At the r²SCAN level, MgRh2Si [P4/mmm] shows an interband part of Im ε(ω) at a photon energy of 3 eV of 11 and an interband part of Im ε(ω) at a photon energy of 5 eV of 6.3. At the HSE06 level, TlInP2S6 [P-1] shows a computed direct band gap of 2.93 eV, a computed band gap with SOC of 2.73 eV and a computed SOC-corrected minimum direct gap of 2.89 eV.